GaIrSrBa(11-20) surface (space group No. 160) (6.5 Å thick film) was studied in HSEsol+SOC, where its work function Φ equals 2.67 eV.
Within r2SCAN+D3(BJ), ordered Bi2Te0.5S2.5 (space group No. 31) is found to have a ΔH_mix relative to Bi2S3 (Pnma) and Bi2Te3 (Pnma) of 28.64 meV/atom.
Within r2SCAN, Ir6InAl (space group P4/mmm) is found to have an a-axis length of 3.895 Å and a lattice parameter c of 7.782 Å.
A platinum-for-silver substitution in Ag2Rh2La3Ge4 (space group No. 71) (1/6 substitution) was studied in r2SCAN+SOC, where its DOS within ~0.4 eV of E_F equals 0.581 states/eV per atom.